First-principles data

HISS run on •N≡Ga3 dangling bond with an added F, near the interface of SiO₂ on polar-face Al₀.₂₅Ga₀.₇₅N, d = 1.1 Å into Al₀.₂₅Ga₀.₇₅N, interface 2: N-polar Al₀.₂₅Ga₀.₇₅N(0001̄)/SiO₂ (remark: one site in one model; shallow levels aren't counted; a lower structure may be missing; the passivant doesn't stay bonded at the defect; the defect moves or rebonds away from this site; the carrier is trapped on other atoms nearby) finished: q(EF = E_VBM), Al₀.₂₅Ga₀.₇₅N = 2 e, lowest-energy charge state with the Fermi level at the Al₀.₂₅Ga₀.₇₅N CBM = -2 e